Simulation summary

ordered InP₀.₅As₀.₅ (R3m) | PET-OMAD-S+D3(BJ) (machine-learned potential) | volume 26.0 Å³/atom
TaNbO5 (Pm), P substituting for O (site 5 of 5), 1 in 20 | DFT (PBE) | theoretical max. energy gap near E_F 0.707 eV | theoretical energy gap between occupied and unoccupied states 0.707 eV
NaLiV₂O₆ (001) surface (C2/c), 8.0 Å film | DFT (PBEsol) | conduction band minimum below the vacuum level 4.37 eV
InSb₃Se₄TeS, atomically thin sheet | SCAN (remark: doubtful: it includes the strain energy of another functional's geometry) | heat of formation -0.25 eV/atom
Y₂AlGaO₆ (R-3) | DFT (PBE) (remark: doubtful: the cell and its end members may not have kept one structure) | energy relative to the composition-weighted average of YAlO₃ and YGaO₃ in their R-3c forms 2.396 meV/atom
α-Rh₂O₃ (0001) surface, 4.7 Å film | WC | theoretical energy band gap 0.00 eV; vs measured: bulk Rh2O3 (corundum, R-3c): optical gap = 1.22 eV (298 K, indirect, reflectance)
B2 NiMn (110) surface (Pm-3m), 8.3 Å film | vdW-DF-cx | density of states within about 0.2 eV of the Fermi energy 0.620 states/eV per atom | spin polarization near the Fermi level -20.86 % | highest spin moment of any atom 3.736 μB
In4Ga2Se5S (Cm), sheet, 1 layer | PBE+D3(BJ) | heat of formation -0.45 eV/atom